{"compound": "NiSn", "space_group": "P6_3/mmc, hexagonal", "method": "DFT-LDA", "near-Fermi-level density of states (DOS, window half-width ≈ 0.4 eV) [states/eV per atom]": 0.518}